isolated neutral Fe–Sn diatomic system, energetically most favorable electronic state identified
functional: scalar-relativistic r2SCAN
energy of the next electron configuration found above the lowest (0.35 Å apart): 0.91 eV
energy of the next electron configuration found above the lowest (0.5 Å apart): 0.08 eV
energy of the next electron configuration found above the lowest (0.6 Å apart): 0.46 eV
energy of the next electron configuration found above the lowest (0.7 Å apart): 0.21 eV
energy of the next electron configuration found above the lowest (0.8 Å apart): 0.12 eV
energy of the next electron configuration found above the lowest (0.9 Å apart): 0.82 eV

isolated neutral Rb–Lu diatomic system, energetically most favorable electronic state identified
functional: scalar-relativistic r2SCAN
energy of the next electron configuration found above the lowest (1.8 Å apart): 0.04 eV
energy of the next electron configuration found above the lowest (2 Å apart): 0.16 eV
energy of the next electron configuration found above the lowest (2.2 Å apart): 0.37 eV
energy of the next electron configuration found above the lowest (2.4 Å apart): 0.49 eV
energy of the next electron configuration found above the lowest (2.6 Å apart): 0.51 eV
energy of the next electron configuration found above the lowest (2.8 Å apart): 0.47 eV

isolated neutral Cu–Pd diatomic system, energetically most favorable electronic state identified
functional: scalar-relativistic r2SCAN
energy of the next electron configuration found above the lowest (0.4 Å apart): 0.72 eV
energy of the next electron configuration found above the lowest (0.45 Å apart): 0.06 eV
energy of the next electron configuration found above the lowest (1.1 Å apart): 0.95 eV
energy of the next electron configuration found above the lowest (1.5 Å apart): 0.93 eV
energy of the next electron configuration found above the lowest (1.6 Å apart): 0.71 eV
energy of the next electron configuration found above the lowest (1.8 Å apart): 0.46 eV

isolated neutral Ne–Re diatomic system, energetically most favorable electronic state identified
functional: scalar-relativistic r2SCAN
energy of the next electron configuration found above the lowest (0.6 Å apart): 0.23 eV
energy of the next electron configuration found above the lowest (0.7 Å apart): 0.72 eV
energy of the next electron configuration found above the lowest (0.8 Å apart): 0.50 eV
energy of the next electron configuration found above the lowest (0.9 Å apart): 0.48 eV
energy of the next electron configuration found above the lowest (1 Å apart): 0.94 eV
energy of the next electron configuration found above the lowest (1.2 Å apart): 0.16 eV

isolated neutral Pd–Re diatomic system, energetically most favorable electronic state identified
functional: scalar-relativistic r2SCAN
energy of the next electron configuration found above the lowest (0.9 Å apart): 0.24 eV
energy of the next electron configuration found above the lowest (1 Å apart): 0.26 eV
energy of the next electron configuration found above the lowest (1.2 Å apart): 0.21 eV
energy of the next electron configuration found above the lowest (1.3 Å apart): 0.51 eV
energy of the next electron configuration found above the lowest (1.4 Å apart): 0.57 eV
energy of the next electron configuration found above the lowest (1.5 Å apart): 0.22 eV

isolated neutral S–La diatomic system, energetically most favorable electronic state identified
functional: scalar-relativistic r2SCAN
energy of the next electron configuration found above the lowest (1.3 Å apart): 0.16 eV
energy of the next electron configuration found above the lowest (1.4 Å apart): 0.28 eV
energy of the next electron configuration found above the lowest (1.5 Å apart): 0.06 eV
energy of the next electron configuration found above the lowest (1.6 Å apart): 0.38 eV
energy of the next electron configuration found above the lowest (1.8 Å apart): 0.71 eV
energy of the next electron configuration found above the lowest (2 Å apart): 0.70 eV

isolated neutral P–Y diatomic system, energetically most favorable electronic state identified
functional: scalar-relativistic r2SCAN
energy of the next electron configuration found above the lowest (0.5 Å apart): 0.99 eV
energy of the next electron configuration found above the lowest (0.8 Å apart): 0.06 eV
energy of the next electron configuration found above the lowest (0.9 Å apart): 0.72 eV
energy of the next electron configuration found above the lowest (1 Å apart): 0.61 eV
energy of the next electron configuration found above the lowest (1.1 Å apart): 0.22 eV
energy of the next electron configuration found above the lowest (1.2 Å apart): 0.88 eV

isolated neutral Na–Mg diatomic system, energetically most favorable electronic state identified
functional: scalar-relativistic r2SCAN
energy of the next electron configuration found above the lowest (2.8 Å apart): 0.82 eV
energy of the next electron configuration found above the lowest (3 Å apart): 0.95 eV

isolated neutral Zr–In diatomic system, energetically most favorable electronic state identified
functional: scalar-relativistic r2SCAN
energy of the next electron configuration found above the lowest (0.3 Å apart): 0.58 eV
energy of the next electron configuration found above the lowest (0.35 Å apart): 0.72 eV
energy of the next electron configuration found above the lowest (0.4 Å apart): 0.36 eV
energy of the next electron configuration found above the lowest (0.45 Å apart): 0.57 eV
energy of the next electron configuration found above the lowest (0.6 Å apart): 0.14 eV
energy of the next electron configuration found above the lowest (0.7 Å apart): 0.49 eV

an isolated pair of neutral Cl and Zr atoms, lowest electronic state found
functional: scalar-relativistic r2SCAN
energy of the next electron configuration found above the lowest (1.6 Å apart): 0.25 eV
energy of the next electron configuration found above the lowest (1.8 Å apart): 0.09 eV
energy of the next electron configuration found above the lowest (2 Å apart): 0.11 eV

isolated neutral V–Ge diatomic system, energetically most favorable electronic state identified
functional: scalar-relativistic r2SCAN
energy of the next electron configuration found above the lowest (1.4 Å apart): 0.06 eV
energy of the next electron configuration found above the lowest (1.5 Å apart): 0.49 eV
energy of the next electron configuration found above the lowest (1.6 Å apart): 0.52 eV
energy of the next electron configuration found above the lowest (1.8 Å apart): 0.69 eV
energy of the next electron configuration found above the lowest (2 Å apart): 0.30 eV
energy of the next electron configuration found above the lowest (2.2 Å apart): 0.02 eV

isolated neutral Kr–Mo diatomic system, energetically most favorable electronic state identified
functional: scalar-relativistic r2SCAN
energy of the next electron configuration found above the lowest (0.5 Å apart): 0.37 eV
energy of the next electron configuration found above the lowest (0.6 Å apart): 0.85 eV
energy of the next electron configuration found above the lowest (0.7 Å apart): 0.83 eV
energy of the next electron configuration found above the lowest (0.8 Å apart): 0.29 eV
energy of the next electron configuration found above the lowest (0.9 Å apart): 0.21 eV
energy of the next electron configuration found above the lowest (1 Å apart): 0.68 eV

isolated neutral P–Ge diatomic system, energetically most favorable electronic state identified
functional: scalar-relativistic r2SCAN
energy of the next electron configuration found above the lowest (2 Å apart): 0.08 eV

an isolated pair of neutral Li and K atoms, lowest electronic state found
functional: scalar-relativistic r2SCAN
energy of the next electron configuration found above the lowest (2.4 Å apart): 0.69 eV
energy of the next electron configuration found above the lowest (2.6 Å apart): 0.80 eV
energy of the next electron configuration found above the lowest (2.8 Å apart): 0.82 eV

isolated neutral Mn–Se diatomic system, energetically most favorable electronic state identified
functional: scalar-relativistic r2SCAN
energy of the next electron configuration found above the lowest (1.5 Å apart): 0.55 eV
energy of the next electron configuration found above the lowest (1.6 Å apart): 0.78 eV

an isolated pair of neutral F and Os atoms, lowest electronic state found
functional: scalar-relativistic r2SCAN
energy of the next electron configuration found above the lowest (0.3 Å apart): 0.46 eV
energy of the next electron configuration found above the lowest (0.6 Å apart): 0.24 eV
energy of the next electron configuration found above the lowest (0.7 Å apart): 0.88 eV
energy of the next electron configuration found above the lowest (1.3 Å apart): 0.19 eV
energy of the next electron configuration found above the lowest (1.4 Å apart): 0.56 eV
energy of the next electron configuration found above the lowest (1.5 Å apart): 0.71 eV